DFT results

AlCu3, (111) thin film, t ≈ 8 Å, outermost Al atoms replaced with In / revPBE (remark: doubtful) / near-Fermi-level density of states (DOS, window half-width ≈ 0.2 eV) 0.393 states/eV per atom